| Crystal | Case | Method | Remark | Result |
|---|---|---|---|---|
| a free-standing (111) film of 10 cation layers cut from polar orthorhombic (Pca21) HfO2 | polar axis c, bare | r2SCAN+rVV10 | not checked against measurements | energy of the crystal that it was cut from relative to the bulk monoclinic (P21/c) phase 44.8 meV per cation; vacuum level at the polarization's positive face minus that at its negative face -4.67 eV |
| α-quartz SiO2(10-10) with 7.6 vicinal silanols per nm², after replacing 0.8 OH per nm² by F | 1.31 nm² supercell | r2SCAN+rVV10 | - | number of broken back bonds in the cell 0 |